Computed values

compound  symmetry  method  U spin moment [Bohr magnetons]
uranium trisilicide (USi$_{3}$)  Pm$\bar{3}$m, cubic  rev-vdW-DF2  0.00